First-principles data

Formula; Case; Functional; Remark; Nuclear quadrupole coupling constant C_Q of ¹⁷O [MHz]
am-InGaZnO4; "O atom (bonded to 2 In and 1 Ga; 3.34 Å from the defect) at interstitial H (charge +1; as a hydroxyl; nearest metals Ga at 2.5 Å, In at 2.7 Å, In at 2.8 Å, Ga at 3.1 Å and In at 3.1 Å)"; LAK on r²SCAN geometries; "such values missed their lab check; a learned potential made the glass"; 4.93